Computed values

Compound	Symmetry	Method	Remark	Energy of mixing from ScN and AlN in the Fm-3m structure [meV/atom]
ordered Sc₀.₅Al₀.₅N	P4/mmm, no. 123	GGA-PBE	doubtful: it includes the strain energy of another functional's geometry	186.5